First-principles data

monoclinic hafnium oxide, Ir replacing Hf (Ir_Hf), charge 0, spin 1/2, about C1 symmetry, nucleus: Ir with 6 O at 1.94 to 2.13 Å, part of the defect and with the most spin; PBEsol on HSE06 geometries (remark: transition-metal guests' couplings missed their lab check; much of the isotropic part may be the PAW potential's error; the PAW potential made test molecules' isotropic parts too large; the orbital term is left out, and may be large; the isotropic part lacks core polarization); isotropic ¹⁹³Ir hyperfine coupling a: -24.3 MHz